DFT results

compound, symmetry, case, functional, remark, result, lab value
Hf₅O₇F₆, P2/m, -, "a learned potential, on a structure that the potential relaxed and DFT didn't", -, "MLIP-relaxed volume (no DFT relaxation) 13.70 Å^3/atom; ΔE_f with both energy and relaxation from an ML potential instead of DFT -3.864 eV atom⁻¹; ΔE_MLIP vs. competing phases (MLIP-relaxed, not DFT-relaxed) 101 meV per atom", -
γ-MoC, P6̄m2, -, time-dependent LDA, -, main peak position of the TDDFT energy-loss function 27.5 eV, -
Ac₂Hf₃O₉, P3̄c1, -, r²SCAN, -, V/N 15 Å^3/atom, -
PbGe₂S₄, Ama2, -, "at 0 K, r2SCAN+rVV10", -, max. clamped EO coefficient r_ij 9.83 pm/V; n³r^S in the optimum orientation 222.0 pm/V; highest ratio of constant-strain n³r to relative permittivity along the field 8.50 pm/V, -
ZrW₂B₄, Immm, "wavelength: 633, thickness: 10", GGA-PBEsol, -, minimum plasma energy over polarizations 5.39 eV; ratio of the two largest principal plasma energies (smaller/larger) 0.98; reflectance at 633 nm 56 %; localized surface plasmon resonance quality factor −ε_1/ε_2 at 633 nm 0.00; L* 80; color coordinate a* -2, -
Nd₃AgSiS₇, P6₃, -, r2SCAN+rVV10, -, frequency of the lowest Γ-point optical mode 36 cm-1; top of the phonon spectrum at Γ with the LO–TO correction applied 568 cm-1; mean infrared-active phonon frequency 158 cm-1, -
Li₅BCH₂, P6̄m2, -, r²SCAN, -, total magnetic moment per atom 0.0 μB/atom, -
WPt, P4/mmm, -, r²SCAN, -, calculated band-gap energy 0.0 eV, -
KAlHF3, Pmmm, -, HSE, -, calculated min. direct gap 8.36 eV, -
BaNiSn₂Bi, I4mm, -, r²SCAN, -, ΔH_f -0.5 eV atom⁻¹, -
Cd₂Os(CN)₆, P3̄1m, -, r2SCAN+rVV10, -, ΔH_f 0.1 eV atom⁻¹, -
erniggliite (Tl₂SnAs₂S₆), -, -, rev-vdW-DF2, -, ρ_calc 5.12 g/cm³; energy relative to competing phases -12 meV per atom, "density = 5.24 g/cm³ (erniggliite, X-ray density)"
A15 Ti₃Ir, -, -, r²SCAN, the magnetic order is undecided, largest atom-resolved magnetic moment 0.34 μB; spin polarization ratio at the Fermi energy (absolute value) 0.0 %, -
PbBeGeO4, I-4, -, r²SCAN, -, V/N 14 Å^3/atom, -
wolframite-type ScTaO₄, P2/c, -, r²SCAN, -, V/N 12 Å^3/atom, -
perovskite KNiF3, Pm-3m, -, r2SCAN+U, -, average linear thermal expansivity at room temperature from a full QHA calculation with r2SCAN+U 15.9 10⁻⁶/K; fraction of the positive thermal expansion offset by modes with negative Grüneisen parameters at room temperature (r2SCAN+U) 3 %, "linear thermal expansion coefficient = 16.8 10⁻⁶/K (cubic, single crystal, 275.3 K, from smoothed lattice parameters, X-ray lattice parameter)"
AgTl2, I4/mcm, -, r²SCAN, -, total magnetic moment per atom 0.0 μB/atom, -
HCl phase III, -, -, r²SCAN, -, ΔH_f -0.6 eV atom⁻¹, -
CsKO, P2₁/c, -, r²SCAN, -, ΔH_f -1.1 eV atom⁻¹, -
ScRhSb, F4̄3m, -, isotropic Eliashberg theory in PBEsol, -, T_c (isotropic Migdal–Eliashberg) 0.5 K, -
Ba2CoWO6, Fm-3m, -, "derived from harmonic phonons (r2SCAN+U, with PBE+U's Born charges)", -, harmonic volumetric heat capacity at 298 K (r2SCAN+U) 2.51 MJ/(m³·K), -
SbPO₄, P2₁/m, -, DD-r2SCANH with spin-orbit coupling, -, calculated band-gap energy 6.8 eV, -
Zr₄Nb₅WAl₂, Amm2, -, r²SCAN, -, ρ_calc 7.64 g/cm³; energy relative to competing phases 67 meV per atom; cohesive energy E_c 5.99 eV atom⁻¹; electronic density of states at the Fermi level N(E_F) 1.30 per eV per atom, -
MgBeIn2Te5, P1, -, r²SCAN, -, V/N 33 Å^3/atom, -